First-principles data

Cu2Sb-type MnAlGe was studied in PET-OMat-S (machine-learned potential) (remark: without LO-TO splitting), where its top optical phonon equals 328 cm⁻¹.
HfTi3Si2C6 (P3m1) was studied in MACE-MPA-0 (machine-learned potential) (remark: without LO-TO splitting), where its top optical phonon equals 680 cm⁻¹.
BAlAs2 (Pmm2) (ε_biax = +1.5% in the (001) plane) was studied in SCAN+rVV10, where its energy relative to the unstrained cell equals 4.433 meV/atom and its mean in-plane stress, positive in tension equals 2.654 GPa.
Within r2SCAN, In3AlAs2Sb2 (P3m1) is found to have an energy of formation of -0.3 eV per atom.